First-principles data

rev-vdW-DF2 predicts that the reaction Ir(C2H4)2(Cp)* → Ir(C2H4)2* + (Cp)* on Ir(111) precovered with 5.6 CO per nm² (simulation cell of 1.61 nm² in the surface plane) (remark: DFT didn't follow the whole path) has a breaking Ir-C bond distance at the TS of 3.55 Å, an imaginary frequency of the transition state (magnitude, rigid slab) of 21 1/cm, a transition-state net Bader charge of the adsorbate of 0.56 e and a zero-point energy correction to the forward activation energy of -0.02 eV.